Computed values

W on the Si site near the interface of SiO2 on Si3N4, 1.2 Å into the amorphous SiO2 from interface 2, at a site bonded to 1 N + 3 O / HISS (remark: one site in one model; the same calculation in HSE06 missed its lab check) / (+1/0) charge transition level above the a-Si3N4 VBM 2.04 eV